Simulation summary

crystal  symmetry  method  remark  electron effective mass [m0]
Ag2HfSO6  Fm-3m, #225  LAK  -  0.32
C6H4ClNO  P2_1, #4  r2SCAN+D3(BJ)  doubtful  2.89